1. SiF4 (I4/mmm, #139): optB86b-vdW enthalpy of formation -3.04 eV/atom
2. Hf2TiGeO8 (I-4): r2SCAN meta-GGA (remark: without LO-TO splitting) highest-frequency Γ mode without LO–TO splitting 795 cm^-1